| crystal | symmetry | system | functional | remark | result | measured |
|---|---|---|---|---|---|---|
| ordered Ge0.5Si0.5O2 | P21 | - | PBEsol | - | density 3.088 g/cm³; mean distance to the nearest neighbour 1.665 Å; lattice constant a 4.999 Å; lattice constant b 5.037 Å; lattice constant c 7.035 Å; β of the conventional cell 90.21 ° | - |
| ordered GaTe0.25Se0.5S0.25 | P2/m | freestanding sheet, 2-layer | HSE06@PBE | - | calculated smallest direct gap 2.091 eV | - |
| In | I4/mmm | neutral N interstitial, 27-atom cell, from the pure elements | MACE-MPA-0 (machine-learned potential) | doubtful | formation energy 1.26 eV | - |
| ZnSnN2(11-20) surface | R3m | 3.4 Å thin film | PBE | - | surface energy 0.94 J/m² | - |
| rocksalt MgO(110) surface | - | 10.4 Å thin film | PBEsol | - | ionization potential 4.67 eV | MgO (Fm-3m): ionisation energy 6.7 eV (MIES) |
| Ge5C | I-4m2 | - | r²SCAN | - | density of states within about 0.4 eV of the Fermi level 0.097 states/eV per atom | - |
| ordered TaW0.5Mo0.5C2 | Amm2 | neutral point defect W_Ta (site 1 of 2), supercell of 24 atoms | r²SCAN | - | density of states within about 0.4 eV of the Fermi level 0.467 states/eV per atom | - |
| Si2N2O | Cmc21 | (010) surface, 11.1 Å film | PBE0@PBE | - | electron affinity 2.69 eV | - |